## melilite-type Ca2CoSi2O7, spin-paired calculation
DFT-LDA results
remark: doubtful: it includes the strain energy of another functional's geometry
energy relative to the ferromagnetic start: 1321 meV per Co atom

## Co2OS in R-3m, no. 166, spins antiparallel between neighbouring (0001) planes
DFT-LDA results
remark: doubtful: it includes the strain energy of another functional's geometry
energy relative to the ferromagnetic start: -27.49 meV per Co atom

## CoAg2Al3 in P3m1, no. 156, spin-paired calculation
WC results
remark: doubtful: it includes the strain energy of another functional's geometry
energy relative to the ferromagnetic start: 30.73 meV per Co atom

## BaCoSO in Cmcm, no. 63, spins antiparallel between neighbouring (100) planes
GGA-PBE results
remark: doubtful: it includes the strain energy of another functional's geometry
energy relative to the ferromagnetic start: 12.58 meV per Co atom